{"compound": "Mg3Cd2ZnSe6", "space_group": "P3m1, trigonal", "method": "r2SCAN", "remark": "without LO-TO splitting", "highest-frequency Γ mode without LO–TO splitting [1/cm]": 320}
{"compound": "Zr3RhGa5", "space_group": "P-62m", "method": "PBEsol", "remark": "without LO-TO splitting", "highest-frequency Γ mode without LO–TO splitting [1/cm]": 242}
{"compound": "ZnBiInS4", "space_group": "Imma, orthorhombic", "method": "PBEsol", "remark": "without LO-TO splitting", "highest-frequency Γ mode without LO–TO splitting [1/cm]": 334}
{"compound": "RbCl2F", "space_group": "P4/mmm, tetragonal", "system": "+1% uniaxial strain along [100], other dimensions held", "method": "vdW-DF-C09", "remark": "without LO-TO splitting", "highest-frequency Γ mode without LO–TO splitting [1/cm]": 432}
{"compound": "Mg3Pd4Zn2", "space_group": "P-3m1, trigonal", "method": "PBEsol", "remark": "without LO-TO splitting", "highest-frequency Γ mode without LO–TO splitting [1/cm]": 320}
{"compound": "Co2MnNiB2", "space_group": "Fmm2, orthorhombic", "system": "+0.75% shear strain between [001] and [100]", "method": "r2SCAN", "remark": "without LO-TO splitting", "highest-frequency Γ mode without LO–TO splitting [1/cm]": 575}
{"compound": "Hf2RuCu", "space_group": "Fm-3m, cubic", "method": "PBEsol", "remark": "without LO-TO splitting", "highest-frequency Γ mode without LO–TO splitting [1/cm]": 163}
{"compound": "InBNAs", "space_group": "R3m, rhombohedral", "method": "PET-OMat-S (machine-learned potential)", "remark": "without LO-TO splitting", "highest-frequency Γ mode without LO–TO splitting [1/cm]": 918}
{"compound": "Cd4SnSiO8", "space_group": "I-4, tetragonal", "system": "on the lattice of Zn4SnSiO8", "method": "r2SCAN+D3(BJ)-ATM", "remark": "without LO-TO splitting", "highest-frequency Γ mode without LO–TO splitting [1/cm]": 904}
{"compound": "Ba2Zn2AsSbF2", "space_group": "P4mm", "system": "-1.5% uniaxial strain along [100], other dimensions held", "method": "PET-MAD-S 1.6 (machine-learned potential)", "remark": "without LO-TO splitting", "highest-frequency Γ mode without LO–TO splitting [1/cm]": 261}
{"compound": "TiTa4", "space_group": "R-3m", "method": "PBEsol", "remark": "without LO-TO splitting", "highest-frequency Γ mode without LO–TO splitting [1/cm]": 192}
{"compound": "Pb2Sb2O4BrCl", "space_group": "Amm2, orthorhombic", "system": "+0.8% uniaxial strain along [001]", "method": "PBEsol", "remark": "without LO-TO splitting", "highest-frequency Γ mode without LO–TO splitting [1/cm]": 550}
{"compound": "Cu2GaAlSe4", "space_group": "I-4", "system": "+1.8% shear strain between [110] and [001]", "method": "PBEsol", "remark": "without LO-TO splitting", "highest-frequency Γ mode without LO–TO splitting [1/cm]": 345}
{"compound": "YSn2N3", "space_group": "I4/mmm", "method": "r2SCAN", "remark": "without LO-TO splitting", "highest-frequency Γ mode without LO–TO splitting [1/cm]": 416}
{"compound": "KAuI2", "space_group": "P63/mmc, hexagonal", "method": "HISS+SOC", "remark": "without LO-TO splitting", "highest-frequency Γ mode without LO–TO splitting [1/cm]": 212}
{"compound": "Rb4ClBr3", "space_group": "Pm-3m", "system": "+2.4% uniaxial strain along [110]", "method": "r2SCAN", "remark": "without LO-TO splitting", "highest-frequency Γ mode without LO–TO splitting [1/cm]": 100}
{"compound": "TlGaSSe", "space_group": "P63mc, hexagonal", "method": "rVV10", "remark": "without LO-TO splitting", "highest-frequency Γ mode without LO–TO splitting [1/cm]": 267}
{"compound": "MgCd2Hg2Te5", "space_group": "R3m, rhombohedral", "method": "PET-OMat-S (machine-learned potential)", "remark": "without LO-TO splitting", "highest-frequency Γ mode without LO–TO splitting [1/cm]": 248}
{"compound": "CsKAuP", "space_group": "P21/m, monoclinic", "system": "at 2 GPa", "method": "PBEsol", "remark": "without LO-TO splitting", "highest-frequency Γ mode without LO–TO splitting [1/cm]": 327}
{"compound": "Nb8Ga", "space_group": "Fmmm, orthorhombic", "method": "r2SCAN", "remark": "without LO-TO splitting", "highest-frequency Γ mode without LO–TO splitting [1/cm]": 212}
{"compound": "PbBiVO5", "space_group": "P-1", "system": "-1.5% uniaxial strain along [001], other dimensions held", "method": "r2SCAN", "remark": "without LO-TO splitting", "highest-frequency Γ mode without LO–TO splitting [1/cm]": 866}
{"compound": "GaAl3P2As2", "space_group": "Amm2", "system": "at 4 GPa", "method": "r2SCAN", "remark": "without LO-TO splitting", "highest-frequency Γ mode without LO–TO splitting [1/cm]": 450}
{"compound": "Ba2CuAgCd2S5", "space_group": "Cm, monoclinic", "system": "+2.25% biaxial strain in the (001) plane", "method": "r2SCAN", "remark": "without LO-TO splitting", "highest-frequency Γ mode without LO–TO splitting [1/cm]": 302}
{"compound": "AgCuSn", "space_group": "I4/mmm", "method": "LDA", "remark": "without LO-TO splitting", "highest-frequency Γ mode without LO–TO splitting [1/cm]": 189}
{"compound": "MgYSn2", "space_group": "P4/mmm, tetragonal", "method": "HSE06", "remark": "without LO-TO splitting", "highest-frequency Γ mode without LO–TO splitting [1/cm]": 208}
{"compound": "NaMnCl3", "space_group": "R-3, rhombohedral", "method": "PBEsol", "remark": "without LO-TO splitting", "highest-frequency Γ mode without LO–TO splitting [1/cm]": 239}
{"compound": "SrAgO2", "space_group": "P4/mmm", "system": "+1.6% uniaxial strain along [001]", "method": "BEEF-vdW", "remark": "without LO-TO splitting", "highest-frequency Γ mode without LO–TO splitting [1/cm]": 514}
{"compound": "Ba2SrAu", "space_group": "Amm2, orthorhombic", "method": "MACE-MPA-0 (machine-learned potential)", "remark": "without LO-TO splitting", "highest-frequency Γ mode without LO–TO splitting [1/cm]": 89}
{"compound": "Pb2Zn3Se3Te2", "space_group": "R3m", "method": "PBEsol", "remark": "without LO-TO splitting", "highest-frequency Γ mode without LO–TO splitting [1/cm]": 204}
{"compound": "Cs4BaSr3Bi4", "space_group": "I-42m, tetragonal", "system": "-1.6% biaxial strain in the (001) plane", "method": "PET-OMat-S (machine-learned potential)", "remark": "without LO-TO splitting", "highest-frequency Γ mode without LO–TO splitting [1/cm]": 128}
{"compound": "SnC2O4", "space_group": "C2/c, monoclinic", "method": "r2SCAN+rVV10", "remark": "without LO-TO splitting", "highest-frequency Γ mode without LO–TO splitting [1/cm]": 1653}
{"compound": "ScI3", "space_group": "R-3, rhombohedral", "system": "+3% biaxial strain in the (0001) plane, other dimensions held", "method": "r2SCAN+D3(BJ)", "remark": "without LO-TO splitting", "highest-frequency Γ mode without LO–TO splitting [1/cm]": 245}